First-principles data

ordered HfGe0.5Si0.5O4 (C2, #5), neutral V_O (next to 1 Si), relative to the pure elements, supercell of 24 atoms by r2SCAN => formation energy 6.42 eV
anti-B-sesquioxide-type Mg3N2 (C2/m), (001) surface, 10.6 Å film by HISS => ionization energy 4.40 eV
ordered Ga0.25Al0.75P0.5Sb0.5 (Cm, #8), Ge_Sb (site 2 of 2), 1 out of 12 by r²SCAN+rVV10+SOC => substitution energy 0.70 eV
(100)-oriented Ag4Mg2Sr surface (I4/mmm, #139), 7.2 Å thick film by r²SCAN+SOC (remark: doubtful: it includes the strain energy of another functional's geometry) => surface energy 0.96 J/m²
CN4V2W3 (P3m1, #156) by r²SCAN+SOC => density of states within about 0.4 eV of the Fermi level 0.365 states/eV per atom
ordered YPt2In0.5Ga0.5 (P-3m1, #164) by SevenNet-l3i5 (machine-learned potential) => bulk modulus 121 GPa
Mo2NiAl5 (P4/mmm), Re substituting for Mo (next to 12 Al), 1 in 8 by BLYP => density of states within about 0.4 eV of the Fermi level 0.642 states/eV per atom
CrB-type BTa, Nb_Ta, dopant: Nb, 7.14% by HISS+SOC => density of states within about 0.4 eV of the Fermi level 0.154 states/eV per atom